Calculated properties

| crystal | symmetry | system | method | remark | result |
|---|---|---|---|---|---|
| entrance-channel complex of the protolysis HfCl₄(g) + CH₃C(O)OH(g) → Hf(CH₃C(O)O)Cl₃(g) + HCl(g) | - | singlet state | r²SCAN-D4//ωB97X-D3(BJ) | not checked against measurements | enthalpy at 298 K relative to the separated reactants -89.5 kJ/mol |
| hydroxylated monoclinic ZrO2(-111), with 4.5 bridging OH per nm² | - | C atom (bonded to 3 H and C) of intact adsorbed HexSH, coverage 0.75 per nm² | r²SCAN ΔSCF on r²SCAN+rVV10 geometries | its lab check passed, but had no case like this; at best metastable, as a reacted form is lower | core-level C 1s binding energy (from the vacuum level of the adsorbate-free surface, calibrated to one measured line) 289.51 eV |
| bare amorphous HfO2 | - | surface Hf atom (bonded to 6 O, and to O of the adsorbate; 2.0 Å below the adsorbate-free surface's top heavy atom) beside reacted acetylacetone (enol) (split into C5H7O2 (on Hf) and H (on O)), coverage 0.84 per nm² | r²SCAN ΔSCF on r²SCAN+rVV10 geometries | its lab check passed, but had no case like this; one small patch, and a learned potential made the glass; its calibration, in a metal, may not carry over; other products may be lower; less sure for a transition metal in a compound | core-level Hf 4f7/2 binding energy (from the vacuum level of the adsorbate-free surface, calibrated to one measured line) 21.93 eV |
| Nb₄N₃ | I4/mmm | interstitial hydrogen diffusion | r²SCAN+rVV10 on rescaled r²SCAN geometries | not checked against measurements; a lower path may have been missed | migration barrier for diffusion within the (001) plane (without zero-point energy) 3.36 eV; migration barrier for diffusion within the (001) plane (with zero-point energy from r2SCAN) 3.48 eV |
| H-covered Al0.5Ga0.5N(0001) | - | reaction H* + H* → H2(g) (recombinative desorption) at two neighbouring top atoms (Ga-H and Ga-H), H on three top atoms in four, 1.02 nm² cell | rev-vdW-DF2//r²SCAN+rVV10 | r2SCAN+rVV10 missed its lab check on barriers; one random arrangement of the alloy | activation barrier 2.42 eV; reverse barrier (from the adsorbed products) 0.47 eV |
| bare Ge(001)-2×1 | - | band of the scissor of SiH2 bonded to Ge and Si (mixed with the antisymmetric deformation of SiH3 bonded to Si; one mode per cell) at the reacting site after the step Si2H6(g) → Si2H5* + H* (at neighbouring atoms of two dimers in one row (bare Ge and bare Ge)), slab model with a cell area of 2.6 nm² | r²SCAN+rVV10 | not checked against measurements; the product may have lower forms | infrared intensity (per cell, field normal to the surface) 3.3 km/mol |
| c-In₂O₃ | - | magnesium atom occupying an indium lattice site next to a germanium atom occupying an indium lattice site, charge +1, spin 1/2, on the In site with 6 O at a mean 2.18 Å and the In site with 6 O at a mean 2.19 Å, about C1 symmetry, nucleus: In with 5 O at 2.09 to 2.19 Å, 2.6 Å from the atom with the most spin | HSE06 | a lower, rearranged state exists; the isotropic part lacks core polarization | isotropic ¹¹⁵In hyperfine coupling a -187 MHz; axial ¹¹⁵In hyperfine coupling b (A∥ = a + 2b) 1.42 MHz |
| pristine RuAl(110) | - | ordered monolayer of the alkyne C10H18 (R-C≡CH → RCC* + ½ H2, R = octyl) | BEEF-vdW on rev-vdW-DF2 geometries | this kind of calculation missed its lab check; r2SCAN+rVV10's magnetism here may be an artefact | packing density with the lowest energy per molecule (out of 3.19, 3.99 and 5.32) 3.99 molecules/nm² |
| gaseous CrCl2 | - | name: chromium dichloride | binary-encounter-Bethe (BEB) theory on G0W0 levels//ωB97X-D3(BJ) | not checked against measurements | electron-impact ionization rate coefficient (Maxwellian electrons, kT = 2 eV) 2.2e-16 m³/s; electron-impact ionization rate coefficient (Maxwellian electrons, kT = 3 eV) 2.1e-15 m³/s; electron-impact ionization rate coefficient (Maxwellian electrons, kT = 5 eV) 1.4e-14 m³/s; electron-impact ionization rate coefficient (Maxwellian electrons, kT = 10 eV) 7.4e-14 m³/s |
| SiH₃Cl* → SiH₃* + Cl* on a RuSi(110) slab (CsCl type, Ru/Si-terminated) with a preadsorbed F coverage of 12.3 nm⁻² | - | periodic surface cell of 0.97 square nanometres | optB88-vdW//rev-vdW-DF2 | not checked against measurements; the surface itself rearranges; the layer rearranges into a lower form than its reference; an adsorbed state may be short-lived; it may split as it lands; the layer has a lower arrangement that the search missed; may include a further rebuilding of the surface | reaction energy (each species adsorbed separately) 0.76 eV |
| amorphous In-Ga-O with In:Ga = 1:5 | - | Ga atom (bonded to 4 O; to 5 O without the defect; 2.59 Å from the defect) at an O vacancy (charge 0; the missing O was bonded to 3 Ga; nearest metals Ga at 1.9 Å, Ga at 2.2 Å, Ga at 2.4 Å, Ga at 2.6 Å and Ga at 3.9 Å) | LAK on r²SCAN geometries | such values missed their lab check; a learned potential made the glass; the sign means little, as η is near 1 | quadrupole coupling C_Q of ⁷¹Ga 23.2 MHz |
| free-standing rutile (P42/mnm) TiO₂(110) slab with 6 cation layers | - | 2×1 cell, bare, 2 La_Ti + 1 V_O per 38 Å² cell, dopants in the second cation layer | PBEsol on r²SCAN+rVV10 geometries | the same calculation in r2SCAN+rVV10 missed its lab check | segregation energy from the film's middle (negative if favorable) -0.083 eV per La |
| Si(111) covered with hydrogen except at the reacting site | - | band of the Si-H stretch of SiH3 bonded to Si (one mode per cell) at the reacting site after the step Si2H6(g) → Si2H5* + H* (at two neighbouring top atoms (bare Si and bare Si)), slab model with a cell area of 1.2 nm² | rev-vdW-DF2 | the product may have lower forms | mean length of the stretching bonds 1.496 Å |
| wurtzite ZnO | P6₃mc | lithium interstitial next to a silver atom occupying a zinc lattice site, ground-state structure at each charge state q | HSE06 | not checked against measurements | transition level above the valence band top at a hydrostatic volume change of -1.5% (+1/0) 0.634 eV; transition level above the valence band top at a hydrostatic volume change of +1.5% (+1/0) 0.636 eV; transition level above the valence band top at -2% biaxial strain in the (001) plane (+1/0) 0.636 eV; transition level above the valence band top at +2% biaxial strain in the (001) plane (+1/0) 0.622 eV; transition level above the valence band top at -1% strain under uniaxial stress along [100] in the most favourable orientation (+1/0) 0.626 eV; transition level above the valence band top at +1% strain under uniaxial stress along [100] in the most favourable orientation (+1/0) 0.629 eV |
| short-circuited Pt(111)/wurtzite AlN(0001)/Pt(111) capacitor | - | 8 cation planes thick, fcc Pt strained to fit the film, abrupt single-domain model, with 1 N added for each outermost cation at its top interface | TASK on r²SCAN+rVV10 geometries | not checked against measurements; an electrode reconstructed | difference between the polarities in the two interfaces' mean electron barrier (polarized up minus down) -1.00 eV |
| gaseous MoCl5 in the saturated vapor over solid Mo2Cl10 | - | molecular solid, space group: P21/c, formula units per primitive cell: 4 | r²SCAN+rVV10//rev-vdW-DF2 | the same calculation in rev-vdW-DF2 missed its lab check on differences between like compounds; melting and decomposition are ignored; the crystal's vibrations may need more k-points; the crystal's electronic state is unsure | mole fraction (at the temperature where the vapor pressure is 1 Torr) 1 |